Computed values

| Formula | Space group | System | Theory | Remark | Result |
|---|---|---|---|---|---|
| GaAs | F4̄3m | Li interstitial at the (111) coherent twin boundary, rotation-related twin domains, q = +1, E − E_bulk, with E_bulk at its most stable bulk site on the polar boundary's lower-energy side | HSE06 on r²SCAN geometries (VASP) | not checked against measurements; uncertain by about 0.005 eV from the potential step across the fault | segregation energy at a site with 3 arsenic and 3 gallium neighbours, 0.0 Å from the fault centre -0.007 eV |
| Si | Fd3̄m | interstitial Li at the (111) extrinsic stacking fault, defect charge +1, most favorable bulk site taken as zero | PBEsol on rescaled r²SCAN geometries (VASP) | not checked against measurements | E_site at d = 0.4 Å from the fault center (next to 4 Si) -0.026 eV; E_site at d = 3.2 Å from the fault center (next to 6 Si) -0.143 eV |
| Ge | Fd3̄m | As_Ge at the (111) extrinsic stacking fault, 0 charge state, dopant plus its carrier as at high doping levels, with respect to its bulk site | r²SCAN (VASP) | not checked against measurements | site energy ΔE in a cubic (ABC) stacking environment, 1.2 Å from the central plane of the planar defect -0.004 eV; site energy ΔE in a hexagonal (ABA) stacking environment, 2.0 Å from the central plane of the planar defect -0.025 eV; site energy ΔE in a hexagonal (ABA) stacking environment, 4.5 Å from the central plane of the planar defect -0.036 eV; site energy ΔE in a cubic (ABC) stacking environment, 5.3 Å from the central plane of the planar defect -0.032 eV; site energy ΔE in a cubic (ABC) stacking environment, 8.6 Å from the central plane of the planar defect 0.002 eV |
| Al | Fm3̄m | B interstitial at the (111) ISF, relative to the most stable bulk site | r²SCAN (VASP) | not checked against measurements | E_site at d = 0.0 Å from the fault center (next to 6 Al) -0.475 eV; E_site at d = 2.4 Å from the fault center (next to 6 Al) -0.249 eV; E_site at d = 4.6 Å from the fault center (next to 6 Al) -0.032 eV |
| SiC | P6₃mc | titanium substituting for silicon at a (0001) quadruple Shockley-type stacking fault, (4,4) in Zhdanov notation,, polytype: 4H, Zhdanov order: towards the Si face, charge: 0, reference: same defect at the cubic site in bulk | HSE06 on r²SCAN geometries (VASP) | not checked against measurements | relative energy of the site in a hexagonally stacked layer 0.9 Å from the fault centre towards the anion-terminated face 0.088 eV; segregation energy in a cubic-stacked layer 1.6 Å from the fault centre towards the cation face 0.008 eV |
| Ag | Fm3̄m | platinum replacing silver at the intrinsic stacking fault on the (111) plane, with respect to the same site in the bulk | RPBE on rescaled r²SCAN geometries (VASP) | not checked against measurements | site energy ΔE in a hexagonal (ABA) stacking environment, 1.2 Å from the central plane of the planar defect 0.019 eV; site energy ΔE in a cubic (ABC) stacking environment, 3.6 Å from the central plane of the planar defect 0.007 eV; site energy ΔE in a cubic (ABC) stacking environment, 5.9 Å from the central plane of the planar defect -0.001 eV |